Calculations on tetragonal Pb₄GeSe₅ (I4) with PBEsol yield a stiffness matrix element C13 of 11.24 GPa, a stiffness matrix element C33 of 111.2 GPa, a stiffness matrix element C44 of 10.23 GPa, a polycrystalline Poisson's ratio ν (Hill average) of 0.289, a speed of sound (longitudinal, polycrystalline) of 3.238 km s⁻¹ and a transverse elastic wave velocity in the polycrystal of 1.765 km s⁻¹.